First-principles data

Formula, Space group, Functional, Result
trigonal Ni2SnSe3, "P-3m1, no. 164", r2SCAN, elastic stiffness C11 116 GPa; elastic stiffness C12 39.2 GPa; elastic stiffness C13 42.1 GPa; elastic stiffness C33 80.4 GPa; elastic stiffness C44 36.7 GPa; elastic stiffness C14 12.1 GPa
Rb3SrHg2F9, P-3m1, r2SCAN, valence-band hole effective mass within the ab plane 2.0 mₑ; effective mass of holes in the c direction 2.1 mₑ
tetragonal HfTaGe, "P4/nmm, no. 129", r2SCAN, formation enthalpy -0.62 eV/atom
monoclinic Ba3SrCa2Te6, "C2/m, no. 12", r2SCAN+rVV10, average volume of barium atoms by Bader partitioning 29.0 Å3; average volume of strontium atoms by Bader partitioning 20.5 Å3; average volume of calcium atoms by Bader partitioning 15.6 Å3; average volume of tellurium atoms by Bader partitioning 53.3 Å3
Co3Si, Pnma, r2SCAN, density of states at the Fermi level 0.60 per eV per atom
B, P42/nnm, r2SCAN, R at λ = 450 nm 25 %; R at λ = 550 nm 17 %; R at λ = 633 nm 26 %; R at λ = 650 nm 29 %
β-SbO2, C2/c, r2SCAN, electron band mass 0.81 mₑ
hexagonal Nb3Ir2In3, "P-62m, no. 189", r2SCAN, EFG tensor eigenvalue Vzz for Nb 15.1 ×10²¹ V/m²; ηQ(Nb) 0.28; modulus of the niobium nuclear quadrupole coupling e²Qq/h 116 MHz; highest Nb NQR frequency 19.3 MHz; EFG tensor eigenvalue Vzz for In -11.4 ×10²¹ V/m²; ηQ(In) 0.55
hexagonal YPt2Sn, "P63/mmc, no. 194", r2SCAN, unscreened free-carrier plasma energy ħω_p 4.79 eV; lowest bare plasma energy over all polarisations 3.13 eV; lowest-energy plasmon 13.33 eV; −Re(ε)/Im(ε) at a wavelength of 633 nm 0.29; absorptance averaged over the solar spectrum in the opaque limit 43 %; luminous transmittance of a 10 nm thick film 44 %
orthorhombic Na2CuP, "Cmcm, no. 63", r2SCAN, shear modulus 23.2 GPa; Young's modulus of elasticity 57.7 GPa; ν 0.25; crystallographic density Dx 3.01 g/cm^3; B 37.4 GPa; universal elastic anisotropy index 1.5
orthorhombic Sr4Rh, "Fdd2, no. 43", r2SCAN, ωp 2.28 eV; rms band velocity at the Fermi level 3.82 ×10⁵ m/s; interconnect figure of merit ρλ 38.4 ×10⁻¹⁶ Ω m²; minimum plasma frequency 2.00 eV; max. plasma freq. 2.49 eV; electrical resistivity times electron mean free path (ρ·λ) for transport along the best axis 34.4 ×10⁻¹⁶ Ω m²
PuB4, P4/mbm, r2SCAN, ωp 0.84 eV; rms band velocity at the Fermi level 1.06 ×10⁵ m/s; interconnect figure of merit ρλ 81.9 ×10⁻¹⁶ Ω m²; minimum plasma frequency 0.57 eV; max. plasma freq. 0.95 eV; electrical resistivity times electron mean free path (ρ·λ) for transport along the best axis 65.7 ×10⁻¹⁶ Ω m²